Calculated properties

1. Hf2Pt2S3Se5, Te substituting for S (site 1 of 3) in a sheet, 1 in 9: DFT-PBEsol ionization potential 5.5 eV
2. tetragonal HfSiTa(0 0 1) surface (No. 139), film thickness 21.7 Å: DFT-PBEsol work function 3.3 eV
3. tetragonal F₂RuY₂(1 0 1) surface (No. 139), film thickness 13.5 Å: DFT-PBEsol work function 3.6 eV
4. triclinic Ca₃RhZn₃ (No. 2), La_{Ca} defect (8-fold site), site fraction 1/12: EV93 density of states within about 0.4 eV of the Fermi level 0.608 states/eV per atom
5. tetragonal Ba₂CaSr (No. 99), Ba_{Ca}⁰ defect, 32 atoms per supercell, pure elements as reference: DFT (LDA) (remark: doubtful: it includes the strain energy of another functional's geometry) formation energy -0.3 eV
6. Li2VGeO5 (P4/nmm), Mg substituting for Li, 25% Mg: AM05+U net spin moment of the cell 3 μB, largest spin moment on one atom 1.521 μB
7. Ir3Cu4Al3 (P2/m): r²SCAN+SOC (remark: doubtful: it includes the strain energy of another functional's geometry) formation energy -0.3 eV/atom
8. Ag3Br3Cl2 (Cm): PET-OMat-S (machine-learned potential) transverse speed of sound in a polycrystal 1.152 km/s, elastic Debye temperature 123.6 K
9. orthorhombic BrCl₃Zn₂ (No. 25), Sb_{Zn} defect (next to 2 Br and 2 Cl), site fraction 1/8: r²SCAN+D3(BJ) substitution energy 2.8 eV
10. rhombohedral ClCsF₆ (No. 166): PET-MAD-S 1.6 (machine-learned potential) formation energy -1.3 eV/atom
11. trigonal SSe₇Ta₂W₂ (No. 156), Sb_{Se} defect (site 3 of 7), site fraction 1/21: r²SCAN+D3(BJ) density of states within about 0.4 eV of the Fermi level 0.483 states/eV per atom
12. tetragonal CoPt₄ (No. 87): PET-OMat-S (machine-learned potential) lowest optical phonon at the zone centre (negative if imaginary) 91.38 cm⁻¹